When Nb substituting for Hf in HfRhCuAl [F-43m] (1 in 8) is calculated with HSE06 (remark: doubtful: it includes the strain energy of another functional's geometry), the ΔE$_{sub}$ is 0.83 eV.
When a $\mathrm{P_{Te}}$ center in rhombohedral silver bismuth telluride [R-3m] (1-in-14 replacement) is calculated with N12, the ΔE$_{sub}$ is 0.85 eV.
We ran r2SCAN+D3(BJ)-ATM on a $\mathrm{Sb_{Ge}}$ center (4-fold site) in monoclinic Ti$_2$IrGe$_2$ [C2/m] (1-in-12 replacement) and found that its ΔE$_{sub}$ is 1.14 eV.
When C_B in Sc2Rh5CuB2 [P4/mbm, tetragonal] (1 in 8) is calculated with PBEsol, the ΔE$_{sub}$ is 1.71 eV.
We ran HSE06 on Ge substituting for Si (site 1 of 5) in SnSi9 [Cm] (1 in 27) and found that its ΔE$_{sub}$ is 0.02 eV.
We ran PBEsol on As substituting for S (site 1 of 3) in wurtzite-stannite Cu2ZnGeS4 [Pmn21] (1 in 16) and found that its ΔE$_{sub}$ is 1.50 eV.
When a $\mathrm{S_{Se}}$ center (next to 4 Zn) in tetragonal CdZn$_3$Se$_4$ [P-4m2] (1-in-16 replacement) is calculated with PBEsol, the ΔE$_{sub}$ is -0.23 eV.
When a $\mathrm{Ta_{Cd}}$ center in stannite-type Cu$_2$CdSnTe$_4$ (1-in-4 replacement) is calculated with PET-OMat-S+D3(BJ) (machine-learned potential), the ΔE$_{sub}$ is 1.91 eV.
We ran r2SCAN+D3(BJ)-ATM on a $\mathrm{Cu_{Zn}}$ center in tetragonal Au$_2$ZnAt$_4$ [P-42m] (1-in-4 replacement) and found that its ΔE$_{sub}$ is 1.21 eV.
We ran r²SCAN on a $\mathrm{Sc_{Al}}$ center (site 2 of 2) in D022 niobium trialuminide (1-in-27 replacement) and found that its ΔE$_{sub}$ is 1.21 eV.
When a $\mathrm{Bi_{Pd}}$ center in cubic Pd$_3$In$_7$ [Im-3m] (1-in-12 replacement) is calculated with AM05 (remark: doubtful: it includes the strain energy of another functional's geometry), the ΔE$_{sub}$ is 2.59 eV.
We ran r2SCAN+rVV10 on a $\mathrm{Sb_{Fe}}$ center in cubic perovskite strontium ferrate(IV) (1-in-7 replacement) and found that its ΔE$_{sub}$ is -0.55 eV.
We ran optB88-vdW on a $\mathrm{W_{Cr}}$ center in tetragonal CaCrNiAs$_2$ [I-4m2] (1-in-5 replacement) (remark: doubtful: it includes the strain energy of another functional's geometry) and found that its ΔE$_{sub}$ is 0.87 eV.
We ran PBEsol on a $\mathrm{Ge_{Cd}}$ center in orthorhombic cadmium stannate (1-in-8 replacement) and found that its ΔE$_{sub}$ is 0.57 eV.
We ran OFR2 on a $\mathrm{Ag_{Mg}}$ center in wurtzite-stannite MgCu$_2$SiS$_4$ (1-in-4 replacement) (remark: doubtful: it includes the strain energy of another functional's geometry) and found that its ΔE$_{sub}$ is 2.69 eV.
We ran MS0 on a $\mathrm{Pb_{Ga}}$ center in tetragonal CaZn$_3$Ga [I4mm] (1-in-5 replacement) (remark: doubtful: it includes the strain energy of another functional's geometry) and found that its ΔE$_{sub}$ is 0.45 eV.
We ran PBEsol on a $\mathrm{Au_{Pd}}$ center (site 3 of 4) in tetragonal HfPd$_9$Zn$_2$ [P4/mmm] (1-in-18 replacement) and found that its ΔE$_{sub}$ is -0.12 eV.
When Ag substituting for Pd in Mg4Pd3 [R-3] (1 in 12) is calculated with vdW-DF3-opt1 (remark: doubtful: it includes the strain energy of another functional's geometry), the ΔE$_{sub}$ is 0.95 eV.
We ran r²SCAN on Fe substituting for Co in V2CrCo [P4/mmm] (1 in 8) (remark: doubtful) and found that its ΔE$_{sub}$ is 0.30 eV.
When a $\mathrm{Cl_{Se}}$ center (site 1 of 2) in 4Hb-tantalum diselenide (1-in-24 replacement) is calculated with HSE06+D3(BJ), the ΔE$_{sub}$ is -0.41 eV.
When a $\mathrm{Zr_{Ta}}$ center in rhombohedral TaWMo$_4$Al$_2$ [R-3m] (1-in-4 replacement) is calculated with r2SCAN+SOC, the ΔE$_{sub}$ is 0.63 eV.
We ran PBEsol on a $\mathrm{In_{Mg}}$ center in tetragonal MgGa$_2$ [I4/mmm] (1-in-9 replacement) and found that its ΔE$_{sub}$ is 0.37 eV.
We ran LDA on a $\mathrm{Bi_{Sn}}$ center (site 2 of 3) in tetragonal Sn$_2$Si$_3$ [I-4m2] (1-in-12 replacement) (remark: doubtful: it includes the strain energy of another functional's geometry) and found that its ΔE$_{sub}$ is 1.02 eV.
When Ag substituting for Cu in TiCuAl4 [I4/mmm] (1 in 4) is calculated with PET-OMat-S (machine-learned potential), the ΔE$_{sub}$ is 0.46 eV.
When a $\mathrm{Cd_{Cu}}$ center in cubic LaNi$_4$Cu [F-43m] (1-in-4 replacement) is calculated with MACE-MPA-0 (machine-learned potential), the ΔE$_{sub}$ is -0.44 eV.
When Pb substituting for Ge in FeGe2 [I4/mcm] (1 in 16) is calculated with r²SCAN, the ΔE$_{sub}$ is 1.05 eV.
When a $\mathrm{Hg_{Ga}}$ center in cubic RuCoGaGe [F-43m] (1-in-8 replacement) is calculated with AM05 (remark: doubtful: it includes the strain energy of another functional's geometry), the ΔE$_{sub}$ is 2.12 eV.
We ran HSE06 on a $\mathrm{Ta_{Ti}}$ center (12-fold site) in triclinic Ti$_5$Co$_2$ [P-1] (1-in-20 replacement) and found that its ΔE$_{sub}$ is 0.50 eV.
We ran r²SCAN on a $\mathrm{Br_{Se}}$ center (site 3 of 3) in monoclinic Mg$_2$Zn$_4$S$_3$Se$_3$ [Pm] (1-in-6 replacement) and found that its ΔE$_{sub}$ is 1.77 eV.
We ran BEEF-vdW on Sb substituting for Rh in CsCl-type RhIn [Pm-3m] (1 in 16) (remark: doubtful: it includes the strain energy of another functional's geometry) and found that its ΔE$_{sub}$ is 3.03 eV.
When a $\mathrm{Au_{Al}}$ center in B2 cobalt aluminide [Pm-3m] (1-in-16 replacement) is calculated with MS-PBEl (remark: doubtful: it includes the strain energy of another functional's geometry), the ΔE$_{sub}$ is 2.31 eV.
When a $\mathrm{Mo_{V}}$ center in cubic VRuRhZn [F-43m] (1-in-8 replacement) is calculated with PET-MAD-S 1.6 (machine-learned potential), the ΔE$_{sub}$ is 1.14 eV.